Calculated properties

Calculations on Bi3Sn (R-3m) with r²SCAN+rVV10 yield a bulk modulus of 34 GPa. With r2SCAN, we obtain for Sn4Mg2Sr (C2/c) a bulk modulus of 42 GPa. Calculations on Li5NCl2 (R-3m) with r2SCAN yield a bulk modulus of 40 GPa. With r2SCAN, we obtain for LaCoBN (P4/nmm) a bulk modulus of 172 GPa.